Simulation summary

When the hexagonal niobium nitride (10-10)/cubic calcium telluride (100) interface is calculated with r2SCAN+rVV10 with HSE06 band edges (remark: this method failed a lab check: a barrier's change between two metals on one substrate), the electron barrier is 2.08 eV and the hole barrier is -0.0551 eV.
When the α-MoB(001)/tetragonal zinc fluoride (100) interface is calculated with r2SCAN+rVV10 with HSE06 band edges (remark: this method failed a lab check: a barrier's change between two metals on one substrate), the electron barrier is 1.60 eV and the hole barrier is 4.55 eV.
When the hexagonal Zr3Al3C5(0001)/cubic boron arsenide (111)A interface, lattice match 2 is calculated with r2SCAN+rVV10 with HSE06 band edges (remark: this method failed a lab check: a barrier's change between two metals on one substrate), the electron barrier is 1.50 eV and the hole barrier is 0.258 eV.
We ran r2SCAN+rVV10 with HSE06 band edges on the bcc tungsten(110)/tetragonal hafnium oxide (001) interface, lattice match 3 (remark: this method failed a lab check: a barrier's change between two metals on one substrate) and found that its electron barrier is 2.00 eV and its hole barrier is 4.31 eV.
When zinc on cadmium selenide (000-1) is calculated with r2SCAN with HSE06 band edges (remark: this method failed a lab check: a barrier's change between two contacts on one III–V crystal; this method failed a lab check: a barrier's change between two nitrides or other such compounds on Si or Ge), the electron barrier is 0.0487 eV and the hole barrier is 1.37 eV.
When the monoclinic Ta2Se3(10-1)/trigonal lanthanum oxide (0001) interface is calculated with r2SCAN+rVV10 with HSE06 band edges (remark: this method failed a lab check: a barrier's change between two metals on one substrate), the electron barrier is 2.51 eV and the hole barrier is 2.77 eV.
In the lab, Pb on Si shows a Schottky barrier for electrons of 0.61 eV (single crystal, (111) face, intimate contact on vacuum-cleaved surface, J-V and photoelectric) and a Schottky barrier for holes of 0.56 eV (p-type). We ran r2SCAN with HSE06 band edges on lead on silicon(100) and found that its electron barrier is 0.781 eV and its hole barrier is 0.338 eV.
When the hexagonal vanadium aluminum carbide (0001)/trigonal Ag2BaS2(0001) interface is calculated with r2SCAN+rVV10 with HSE06 band edges (remark: this method failed a lab check: a barrier's change between two metals on one substrate), the electron barrier is -0.0207 eV and the hole barrier is 2.01 eV.